DFT results

At the transition-state theory on HSE06-D3(BJ)//r2SCAN+rVV10 level, the reaction GeH3SiH3(g) → GeH2SiH3* + H* (dissociative adsorption) at the two atoms of one dimer (bare Si and bare Si) on Si (001) 2x1 (clean surface) (periodic cell with a 2.36 nm² cross section) (remark: r2SCAN+rVV10 missed its lab check on barriers) shows a log10 of the rate constant of crossing the barrier in s⁻¹ (from the adsorbed state, 1000 °C) of 11.2. According to transition-state theory on rev-vdW-DF2//r2SCAN+rVV10, the reaction O-SiH3* + H2O + H2O → O-SiH2(OH)* + H2 + H2O (co-reactant's ligand exchange; following O-H* + SiH3(NiPr2) → O-SiH3* + HNiPr2; the grafted Si is bonded to one O of the surface) on α-cristobalite SiO2(101) with 4.9 single silanols per nm² (1.63 nm² cell) (remark: r2SCAN+rVV10 missed its lab check on barriers; a higher saddle may lie on the way) has a log10 of the rate constant of crossing the barrier in s⁻¹ (from the adsorbed state, 100 °C) of -4.6, a log10 of the rate constant of crossing the barrier in s⁻¹ (from the adsorbed state, 200 °C) of -1.3, a log10 of the rate constant of crossing the barrier in s⁻¹ (from the adsorbed state, 300 °C) of 0.9 and a log10 of the rate constant of crossing the barrier in s⁻¹ (from the adsorbed state, 400 °C) of 2.4.